DFT results

Q: What does HSE06 at r2SCAN's lattice give for a C–K defect pair (C(Si)–K(i)) in quartz (silica) in No. 154 (q = 0, point group C1)?
A: The minimum C-O bond distance at the defect site is 1.318 Å.